DD-PBE0 on HSE06 geometries gives a nearest-neighbor La_Al–Hf_Al pair in α-Al2O3 [R-3c] (charge +2, spin 1/2, about C1 symmetry, nucleus: O with 3 Al at 1.87 to 1.94 Å, 1 O at 2.08 Å and 1 La at 2.21 Å, 2.08 Å from the atom with the most spin) an isotropic ¹⁷O hyperfine coupling a of -83.4 MHz, an axial ¹⁷O hyperfine coupling b (A∥ = a + 2b) of -63.3 MHz, a quadrupole coupling eQVzz/h of ¹⁷O of -5.61 MHz and a net spin on the atom (in its Voronoi cell) of 0.365 electrons.

PBEsol on HSE06 geometries gives a nearest-neighbor Y_Hf–F_O pair in polar orthorhombic HfO2 [Pca21] (charge +1, spin 1/2, on the O site with 3 Hf at a mean 2.10 Å, about C1 symmetry, nucleus: O with 3 Hf at 2.04 to 2.28 Å, 2.39 Å from the atom with the most spin) (remark: the electron may be partly the host's own) an isotropic ¹⁷O hyperfine coupling a of -19.8 MHz, an axial ¹⁷O hyperfine coupling b (A∥ = a + 2b) of -40.1 MHz, a quadrupole coupling eQVzz/h of ¹⁷O of -3.73 MHz and a net spin on the atom (in its Voronoi cell) of 0.259 electrons.